Computed values

Formula	Case	Theory	Remark	Δd_1,2/d_bulk (cation layers counted from the surface, average of both surfaces) [%]	Δd_2,3/d_bulk (cation layers counted from the surface, average of both surfaces) [%]	Δd_3,4/d_bulk (cation layers counted from the surface, average of both surfaces) [%]
free-standing (001) slab of tetragonal (P42/nmc) Hf₀.₅Zr₀.₅O₂ with 6 cation layers	indexed with a = 3.6 Å, b = 3.6 Å, c = 5.2 Å, Hf and Zr on alternating planes, each surface with 2 × (2 F in place of one O) per 26 Å²	r2SCAN+rVV10	not checked against measurements; it may have no barrier to the lower form; only metastable	7.1	-1.8	-1.7